Simulation summary

HSE06 gives a defect pair of Li on the Al site and Sc on the Al site (Li_Al–Sc_Al) in w-aluminum nitride (charge +1, spin 3/2, about Cs symmetry, nucleus: N with 3 Al at 1.91 to 1.94 Å and 1 Li at 2.11 Å, with the most spin) an isotropic hyperfine parameter A_iso of ¹⁴N of 6.49 MHz, a ¹⁴N dipolar HFCC A_dip (A∥ = A_iso + 2A_dip) of 11.2 MHz, a CQ(¹⁴N) of 5.32 MHz, an EFG asymmetry parameter η of 0.04, a Voronoi spin population of the atom of 0.723 electrons and an atomic s spin population ρs (PAW sphere) of 0.016 electrons.